DFT results

We ran hybrid DFT (HSE06) on Sb_S (site 1 of 3) in monoclinic Ga₂S₃ in Cc (site fraction 1/24) and found that its substitution energy E_sub is 2.4 eV.

When the (100) surface of UO3 in P212121 (13.0 Å film) is calculated with DFT (r2SCAN), the specific surface energy is 0.7 J/m2.

When Ti₈In in I4/mmm is calculated with HISS, the calculated energy gap is 0.0 eV.

When Zn_Mg× in ordered Mg₀.₅Zn₀.₅La in Fm3̄m (periodic cell with 32 atoms) is calculated with DFT (r2SCAN), the average outward breathing displacement of the defect's nearest neighbours is -0.131 Å and the maximum host-atom displacement is 0.131 Å.